formula; space group; case; experiment; theory; remark; result
L12 Ni3Mn; Pm-3m, cubic; -; ordered moment = 3.18 μB (powder, for Mn, ordered, W = 0.905, neutron diffraction); PBEsol; -; "elastic tensor component C44 150.8 GPa; largest local magnetic moment (spin contribution) 2.969 Bohr magnetons; Poisson's ratio (Voigt–Reuss–Hill average) 0.275; aggregate compressional wave velocity VP 6.284 km/s; polycrystalline transverse sound velocity 3.499 km/s; Debye temperature ΘD from the average sound velocity 525.5 K"
Pb2ZrNbO6; P4/mmm, tetragonal; starting from the P4/mmm structure; -; r²SCAN; -; DOS within ~0.2 eV of EF 0.366 states/eV per atom
MgAl2O4; Imma, orthorhombic; -1.2% biaxial strain parallel to (010); unstrained MgAl2O4 (spinel, Fd-3m): density = 3.6 g/cm³ (296 K); PBE; -; "unit-cell parameter a 5.640 Å; lattice parameter b 5.817 Å; cell parameter along the c axis 8.024 Å; crystallographic density Dx 3.589 g/cm³; average nearest-neighbour interatomic distance 1.849 Å; shortest O–X distance (X in the first shell) 1.790 Å"
Ti2Nb3CrN6; P3m1, trigonal; -; -; rev-vdW-DF2; doubtful: it includes the strain energy of another functional's geometry; heat of formation -1.34 eV per atom
Sn3SSe2; P-3m1, trigonal; at the lattice parameters of Pb3SSe2; -; CHGNet 0.3.0 (machine-learned potential); -; lowest optical-branch frequency at the BZ center (negative for an imaginary mode) -51.39 cm^-1
TaVO4; P-42_1m, tetragonal; spin-polarized, FM; -; PBEsol; -; "DOS within ~0.4 eV of EF 0.340 states/eV per atom; spin polarisation near the Fermi level 92.81 %; largest local magnetic moment (spin contribution) 1.726 Bohr magnetons"
HfTiO4; P-4m2; -; -; revPBE; -; cell volume per atom 11.0 Å³/atom
Cd6Se5Te; R3, rhombohedral; uniaxial [0001] strain of +3%; -; r2SCAN+D3(BJ); -; CBM effective mass 0.09 m0
NaNbO3; R3m, rhombohedral; +4.5% [1-100]/[11-20] shear strain; unstrained NaNbO3 (Pbcm): band gap = 3.4 eV (photoconductivity); HSE06@PBE; -; computed energy band gap 3.86 eV
ZrPCl; P3m1; -; -; LDA (VWN); doubtful; direction-averaged hole mass mh (harmonic mean) 1.215 m0
MoPdGe; P4/nmm, tetragonal; -; -; PBEsol; -; DOS within ~0.2 eV of EF 0.638 states/eV per atom
In2Al8P5Sb5; Cm; +3% uniaxial strain along [010]; -; PBE; -; CBM effective mass 0.19 m0
PbSnO2; P4mm; +2.4% biaxial strain in the (001) plane; -; HSE06@PBE; -; computed Eg^dir 2.436 eV
AuCuSn2; P-3m1, trigonal; -; -; SevenNet-0 (machine-learned potential); -; heat of formation -0.12 eV per atom
Cd3HgSeTe3; R3m, rhombohedral; -; -; revTPSS; -; computed Eg^dir 0.262 eV
ordered NaCl0.5Br0.5; R-3m, rhombohedral; -; -; LDA; -; "G_Hill 15.86 GPa; E_VRH 40.22 GPa; elastic tensor component C11 48.94 GPa; elastic tensor component C12 16.84 GPa; elastic tensor component C13 21.21 GPa"
Pb2SSe; -; sheet, +4% uniaxial strain along a shortest lattice vector, other dimensions held; -; HSEsol; doubtful; EA 3.29 eV
LiAgF2; Cm, monoclinic; -; -; PET-MAD-S 1.6 (machine-learned potential); without LO-TO splitting; top zone-centre optical mode 512 cm^-1
SrIn2TiO6; R32, rhombohedral; -; -; PET-OMat-S (machine-learned potential); without LO-TO splitting; top zone-centre optical mode 669 cm^-1
Ni7Si4; P-6m2, hexagonal; -; -; LDA; -; DOS within ~0.4 eV of EF 0.464 states/eV per atom
LaGeSi; I-4m2; -; -; MACE-MPA-0 (machine-learned potential); -; cell volume per atom 23.0 Å³/atom
BAl2N3; P3m1; at 6 GPa; -; HSE06@PBE; -; computed energy band gap 4.34 eV
Hf3ZrC2N2; Pm, monoclinic; [001] axis strained by +1%, remaining dimensions unchanged; -; MACE-MPA-0 (machine-learned potential); -; "E_strain 1.902 meV/atom; σ_uniaxial (tensile > 0) 4.977 GPa"
TaNb3N4; Pmm2; +4.5% biaxial strain in the (001) plane, other dimensions held; -; PBEsol; -; "E_strain 104.2 meV/atom; ⟨σ∥⟩ (tension positive) 31.72 GPa"